Within r2SCAN meta-GGA, Ru at the coherent interface of Rh(111) with Ru(0001) (one solute atom per 0.75 nm², matched at 1:1 surface cells, rotated by 0°, Ru strained by -0.6% and -0.6%) (remark: this method missed its lab check; an idealized interface, with no sites tried inside the Ru; the host has moments that may be an artifact; the conductor would break within itself first) is found to have a Rice-Wang change in work of separation per solute atom, solute on the Rh fracture surface (negative if embrittling) of -0.10 eV and a segregation-induced change in ideal work of fracture per unit area, solute ending up on the Rh fracture surface of -0.02 J/m^2.
Within r2SCAN+rVV10, a Ga atom (in Cl2Ga; bonded to 2 Cl, and to 2 Ir of the surface) of reacted GaCl3 (split into Cl2Ga (on Ir) and Cl (on Ir)) on (2×2)-O_fcc/Ir(111) at θ_O = 0.25 (0.98 nm⁻² coverage) (remark: other products may be lower) is found to have a shortest Ga-Cl bond distance of 2.10 Å, a maximum Ga–Cl bond length of 2.35 Å, a minimum Ga–Ir bond distance to the substrate of 2.49 Å, a length of the longest bond from gallium to surface iridium of 2.51 Å and a Δz above the uppermost heavy atom of the adsorbate-free surface of 0.9 Å.
RuCl2(CO)3* → RuCl(CO)3* + Cl* on Ru(0001) precovered with 23.6 B/nm² (A = 1.02 nm²) was studied in harmonic transition-state theory on rev-vdW-DF2 (remark: this method missed its lab check on clean surfaces' barriers; the layer has a lower arrangement that the search missed; the saddle has no imaginary mode on a rigid slab; the search may have missed a lower arrangement of the layer; may be too fast, as any rise to the separated fragments isn't counted; further bonds break past the saddle), where its base-10 logarithm of the reactive sticking coefficient at 300 °C equals 0.0.
gaseous V(OH)(OEt)3⁻ (anion of: triethoxo(hydroxo)vanadium) was studied in ωB97M-V//ωB97X-D3(BJ), where its spin multiplicity of the lowest electronic state equals 3.
Within ωB97M-V//ωB97X-D3(BJ), the gas-phase protolysis MoO2(acac)2 + CH3CH(CH3)OH → MoO2(CH3CH(CH3)O)(acac) + Hacac (Hacac: acetylacetone (enol), acac: acetylacetonate) (remark: this method missed its lab check on transition metals' reaction enthalpies) is found to have a heat of reaction ΔH at 298 K of 24.1 kJ mol⁻¹, a ΔG of reaction at 100 °C and 1 bar of 18.1 kJ mol⁻¹, a ΔG of reaction at 200 °C and 1 bar of 17.0 kJ mol⁻¹, a ΔG of reaction at 300 °C and 1 bar of 16.0 kJ mol⁻¹ and a ΔG of reaction at 400 °C and 1 bar of 15.1 kJ mol⁻¹.
The band of the Si-O stretch of O bonded to La and Si (the lower in wavenumber of 2 such; one mode per cell) at the reacting site before the step La-O-H* + HfCl4 → La-O-HfCl3* + HCl (earlier: LaCp3 binds at O-H and loses Cp as CpH, then H2O replaces the grafted group's Cp with OH, releasing CpH (twice)) on α-cristobalite SiO2(101) with 4.9 single silanols per nm² (1.6 nm² cell) was studied in rev-vdW-DF2 (remark: other bonds also changed, which the equation doesn't show), where its mean internuclear distance r of the bonds taking part in the stretch equals 1.590 Å.
The Ca_Ga-Mg_Ga associate in wurtzite GaN (space group P6_3mc) (charge -1, spin 1/2, about Cs symmetry, nucleus: Mg with 4 N at 2.01 to 2.09 Å, part of the defect, 2.09 Å from the atom with the most spin) was studied in DD-PBE0 on HSE06 geometries (remark: the isotropic part lacks core polarization), where its isotropic hyperfine constant a(²⁵Mg) equals 3.50 MHz and its anisotropic ²⁵Mg hyperfine coupling constant b (A∥ = a + 2b) equals -0.35 MHz.
Within r2SCAN meta-GGA, Ti at the Σ11 (332)[1-10] symmetric tilt grain boundary in fcc Al (one solute atom per 1.12 nm²) (remark: this method missed its lab check; may depend on the cell's size) is found to have a minimum segregation energy over all sites, relative to a substitutional site in bulk Al (negative if bound) of -0.11 eV.
polar orthorhombic Hf0.5Zr0.5O2 (S.G. 29, Pca21), 1.56% O site vacancies, uncompensated ((111) film under +2% biaxial strain, one quasirandom Hf16Zr16O63 supercell, lowest of the unconstrained polarization-reversal paths found, 32 f.u. reversed) was studied in r2SCAN+rVV10 (remark: not checked against measurements; the saddle is unconfirmed; may be too low; a path that begins at a vacancy wasn't tried), where its barrier height for polarization switching equals 18.4 meV per formula unit.
A C atom (in C2H10N3Si; bonded to 3 H and N; one of 2 alike) of the adsorbed product of the step N-SiH(NMe2)2* + N2H4 → N-SiH(NMe2)(NHNH2)* + HNMe2 (earlier: SiH(NMe2)3 binds at N-H and loses NMe2 as HNMe2) on (0001) surface of β-Si3N4 with NH2 and NH coverages of 6.0 and 6.0 nm⁻² (0.67 nm⁻² coverage) was studied in r2SCAN+rVV10 (remark: the product may have lower forms), where its shortest C-H bond distance equals 1.09 Å, its maximum C–H bond length equals 1.10 Å, its C–N bond length equals 1.45 Å and its Δz above the uppermost heavy atom of the adsorbate-free surface equals 2.4 Å.
The B_Be-H_i associate in wurtzite BeO (charge-state-specific ground-state geometry) was studied in HSE06 hybrid DFT (remark: the pair may not be bound; not checked against measurements), where its algebraically smallest eigenvalue of Pij, the elastic dipole tensor, in the +2 charge state with EF at the valence-band edge (positive if the crystal expands) equals -0.4 eV, its intermediate principal value of the force dipole tensor (elastic dipole, positive for dilation of the crystal) in the +2 charge state, EF at the valence band top equals 0.1 eV and its elastic dipole tensor, max. principal value (q = +2, EF at VBM, > 0 for expansion) equals 14.7 eV.
The N_O-W_Hf associate in ordered Hf0.5Zr0.5O2 (space group Pc) (polar orthorhombic phase, Hf and Zr in alternate (001) planes, charge 0, spin 1/2, on the O site with 2 Hf and 1 Zr at a mean 2.11 Å, about C1 symmetry, nucleus: Zr with 7 O at 2.04 to 2.28 Å, 3.4 Å from the atom with the most spin) was studied in HSE06 hybrid DFT (remark: hardly checked against measurements for such a metal; the isotropic part is numerically unsure by about 3 MHz; the isotropic part lacks core polarization), where its smallest-magnitude principal value of the ⁹¹Zr hyperfine tensor equals -15.4 MHz, its ⁹¹Zr hyperfine interaction tensor eigenvalue of second-largest magnitude equals -16.4 MHz and its largest-magnitude principal value of the ⁹¹Zr hyperfine tensor equals -18.5 MHz.
Within r2SCAN ΔSCF on r2SCAN+rVV10 geometries, an F atom (in C5HF6O2; bonded to C; F-C 1.32 Å; one of 2 alike) of reacted hexafluoroacetylacetone (enol) (split into C5HF6O2 (on Hf and O) and H (on O)) on bare monoclinic HfO2(001) (coverage 0.95 per nm²) (remark: its lab check passed, but had no case like this; the surface is metastable, as it has a lower form; other products may be lower) is found to have an EB(F 1s) (adsorbate-free surface E_vac = 0, calibrated to one experimental line) of 693.41 eV.
Within r2SCAN molecular dynamics, a recoil event initiated on the nitrogen sublattice of BN (space group F-43m) ([0.75 0.4 1] knock-on in a 184-atom cell at 0 K, 4-fold coordinated by B, launched 54° from the vector to a bonded neighbour, initial line of flight passing 0.9 Å from the N atom 2.4 Å ahead) is found to have a greatest distance of the primary recoil atom from its original site for an initial kinetic energy of 11.9 eV of 0.99 Å, a greatest distance of the primary recoil atom from its original site for an initial kinetic energy of 17.2 eV of 1.25 Å, a greatest distance of the primary recoil atom from its original site for an initial kinetic energy of 20.6 eV of 1.42 Å, a greatest distance of the primary recoil atom from its original site for an initial kinetic energy of 24.8 eV of 2.44 Å, a greatest distance of the primary recoil atom from its original site for an initial kinetic energy of 29.7 eV of 2.63 Å and a greatest distance of the primary recoil atom from its original site for an initial kinetic energy of 32.6 eV of 2.77 Å.
The recoil ejection of F from the surface of F-modified α-Al2O3(0001) (O → 2 F, 0.7 nm⁻², from the bare surface) (outward normal impulse on the fluorine atom, bound to the surface via 3 aluminum neighbors and recessed 2.33 Å from the highest atom, 1.37 nm² simulation cell at 0 K) was studied in HSE06 on r2SCAN geometries (remark: not checked against measurements), where its neutral F removal energy at frozen geometry equals 7.57 eV.
the intermediate of the aqueous Si(OH)2F-OSiH3 + HF2⁻ reaction (Si–O cleavage, SiO2 cluster model) (no further explicit waters, etchant at 1 mol/L, associative path; at this point: adduct) was studied in ωB97M-V/SMD//B3LYP-D4, where its Si-O Wiberg bond order (bond to the leaving group) equals 0.67, its intrinsic atomic orbital partial charge on the central silicon atom equals 1.96 e and its IAO charge q(O) of the leaving atom equals -1.03 e.
A surface Zr atom (bonded to 6 O, and to N of the adsorbate; 1.5 Å below the adsorbate-free surface's top heavy atom) beside intact adsorbed SiH(NMe2)3 on ZrO2(-111) (monoclinic, hydroxylated, bridging OH at 4.5 nm⁻²) (0.75 nm⁻² coverage) was studied in r2SCAN ΔSCF on r2SCAN+rVV10 geometries (remark: its lab check passed, but had no case like this; its calibration, in a metal, may not carry over; a bond of the surface opens; less sure for a transition metal in a compound), where its EB(Zr 3d5/2) (adsorbate-free surface E_vac = 0, calibrated to one experimental line) equals 185.92 eV.
one C atom on free-standing graphene with a trivacancy was studied in r2SCAN+rVV10 (remark: r2SCAN+rVV10 missed the one such barrier measured; the atom falls into the opening, which then holds it; a hop in from further out wasn't calculated; leaving the opening costs more; changing places with one of the sheet's atoms may be far easier), where its permeation barrier across the sheet relative to the landing site equals 0.00 eV.
Within RPBE, vacancy-mediated Pd diffusion on the Ni sublattice in fcc Ni (path: the lowest for long-range travel) (remark: a rival form or path lies close; this method missed its lab check) is found to have a migration volume ΔVm = ∂Em/∂P of 1.4 Å³, a biaxial strain sensitivity of the activation energy for migration, (111) plane, tension positive, signed minimum over orientations of -49 meV/%, a strain derivative of the migration barrier for biaxial strain in the (111) plane (tensile positive), maximum over orientations of 6 meV/%, a lowest (signed) strain coefficient of the migration energy among orientations, under uniaxial tension along [100] of -79 meV/% and a highest change in migration barrier per unit tensile strain over all orientations, uniaxial stress along [100] of 33 meV/%.
the reactant complex of the gas-phase ligand exchange MoH2Cl2 + BH3 → MoH3Cl + BH2Cl (triplet) was studied in ωB97X-D3(BJ), where its H-B Mayer bond order (extra bond between the reactants) equals 0.65, its Hirshfeld fragment charge (first reactant) equals 0.13 e and its integrated spin density on the atoms of reactant 1 equals 1.89.
polar orthorhombic (Pca21) HfO2 with Be on 3.12% of the cation sites and compensating vacancies on 1.56% of the O sites ((111) film at +2% biaxial strain, one quasi-random Hf31BeO63 cell, uniform polarization reversal with the polar and spacer layers swapping roles) was studied in DFT-LDA (remark: not checked against measurements), where its energy offset of the reversed-polarization state from the starting state, without dopant migration equals -1.8 meV per formula unit and its spontaneous polarization Ps (half the switched charge along c) equals 44.7 μC/cm2.
Within HSE06 hybrid DFT, Tc on Ga's site in InGaZnO4 (space group P2/m) (Ga and Zn ordered in rows, charge 0, spin 2, about Cs symmetry, nucleus: In with 6 O at 2.15 to 2.29 Å, 3.77 Å from the atom with the most spin) (remark: the isotropic part lacks core polarization) is found to have a smallest-magnitude principal value of the ¹¹⁵In hyperfine tensor of 9.11 MHz, an intermediate-magnitude principal value of the ¹¹⁵In hyperfine tensor of 9.12 MHz and a largest-magnitude principal component of the indium-115 hyperfine interaction of 11.3 MHz.
AsIn (space group F-43m) (relaxed [100] tensile loading at a fixed hydrostatic pressure of 4 GPa, with the pressurized crystal as the stress and strain reference) was studied in r2SCAN meta-GGA, where its Cauchy stress at 1% tensile strain equals 0.52 GPa, its Cauchy stress at 2.5% tensile strain equals 1.33 GPa, its Cauchy stress at 5% tensile strain equals 2.82 GPa, its Cauchy stress at 7.5% tensile strain equals 4.47 GPa, its Cauchy stress at 10% tensile strain equals 6.22 GPa and its Cauchy stress at 12.5% tensile strain equals 8.06 GPa.
Within r2SCAN+rVV10, the reaction O-ZnEt* + O → O-ZnO* + Et (ligand's substitution by a radical; following O-H* + ZnEt2 → O-ZnEt* + C2H6; the grafted Zn is bonded to one O and one OH of the surface) on hydroxylated wurtzite ZnO(0001) (5.6 bridging OH nm⁻²) (surface supercell of 1.08 nm²) (remark: other bonds change too; the polar slab has an unscreened field) is found to have a zero-point correction to ΔE_rxn, from the separated reactants to the separated products of -0.06 eV.
Within RPBE, Co diffusion in the fcc Rh matrix, away from grain boundaries (remark: the same calculation in r2SCAN missed its lab check) is found to have an overall diffusion activation energy (migration plus any defect formation) of 3.21 eV.
The reaction B-O + HBr → B-Br + H-O of one molecule with one B-O bond in BPSG with an atomic ratio B:P:Si = 3:2:14 (modeled as Si28B6P4O75) (attack on B in one BO3 unit, breaking a representative 1.36 Å bond to the O that bridges 1 B and 1 Si at 137°) was studied in transition-state theory on r2SCAN+rVV10 (remark: not checked against measurements; the glass is a bond-switching model; the attacked bond doesn't fully break; no tunnelling or back reaction), where its common logarithm of the preexponential factor A in s⁻¹ (T = 25 °C, zero-point contribution included) equals 13.7, its log10 of the rate constant in s⁻¹ from the pre-reaction complex at 400 °C equals 5.5, its log10 of the number of reactions per bond per second at 400 °C when equilibrated with the gas at 1 bar equals -3.5, its common logarithm of the preexponential factor A in s⁻¹ (T = 400 °C, zero-point contribution included) equals 13.2, its log10 of the rate constant in s⁻¹ from the pre-reaction complex at 900 °C equals 8.6 and its log10 of the number of reactions per bond per second at 900 °C when equilibrated with the gas at 1 bar equals 0.4.
Within r2SCAN meta-GGA, an ordered alloy with Si on 1 of 16 W sites in W (space group Im-3m) (neutral W15Si cell of symmetry Pm-3m, in tension along [100], other stresses relaxed) is found to have a lateral strain in the [010] direction at 14% elongation of -4.4 %, a lateral strain in the [010] direction at 15% elongation of -4.8 %, a lateral strain in the [010] direction at 16.2% elongation of -5.3 % and a lateral strain in the [010] direction at 17.5% elongation of -5.8 %.
Within optB86b-vdW, a parallel bilayer of WSi2N4 in AbBcBbA AbBcBbA stacking (under +2% biaxial strain, stacking listed bottom to top, anions in uppercase) (remark: not checked against measurements) is found to have an E − E(AbBcBbA BcCaCcB) of 66.95 meV per unit cell and a distance from the top atomic plane of the lower layer to the bottom atomic plane of the upper layer of 3.500 Å.
the reaction Al(N(CH3)2)3* → Al(N(CH3)2)2* + N(CH3)2* on Al-terminated RuAl(100) precovered with 1.9 chd per nm² (1.61 nm² cell, chd: 1,3-cyclohexadiene) was studied in r2SCAN+rVV10//rev-vdW-DF2 (remark: the same calculation in rev-vdW-DF2 missed its lab check on clean surfaces' barriers; the layer rearranges into a higher form than its reference, and a lower one may exist), where its forward activation barrier from the adsorbed reactant equals 0.79 eV, its energy of the activated complex relative to the reactant in the gas phase equals -0.62 eV and its change in transition-state energy from the clean surface, with both energies relative to the gas equals 1.57 eV.
Within rev-vdW-DF2, an ordered monolayer of the phosphonic acid C6H7O3P (R-PO(OH)2 → RPO3H* + ½ H2, R = phenyl) on pristine Nb(110) (4.34 molecules/nm², 2 per cell) (remark: not checked against measurements) is found to have a grafting energy per molecule from the vapour onto the ungrafted surface (favourable when negative) of -3.36 eV, an area-normalised energy of reaction between the uncoated substrate and the vapour (negative when exothermic) of -14.6 eV/nm² and a bare-surface work function Φ0 of 4.68 eV.
F_O in bixbyite O3Y2 (net spin moment: 1 μB for charge 0, 0 μB for charge -1, metastable defect configuration for charge 0) was studied in r2SCAN meta-GGA (remark: it has rearranged away from the named sites; such barriers missed their lab check, and real ones can be far lower), where its classical electron trapping barrier from configuration-coordinate potential energy curves, defect charge 0 before capture equals 0.00 eV and its Marcus-theory energy barrier to electron capture, initial charge 0 equals 0.00 eV.
Within HSE06 on r2SCAN geometries, an O atom (bonded to 2 Ga and 1 Zn; 3.30 Å from the defect) at interstitial H (charge -1; as H on metal; nearest metals Ga at 1.6 Å, Ga at 2.5 Å, Zn at 2.7 Å, Ga at 2.8 Å and Zn at 3.0 Å) in amorphous Ga-Zn oxide (Ga:Zn = 1:1) (remark: such values missed their lab check; a learned potential made the glass; usually not the lowest form at this charge; includes a lasting rearrangement of the glass) is found to have a ¹⁷O NMR quadrupolar coupling parameter C_Q of 4.66 MHz.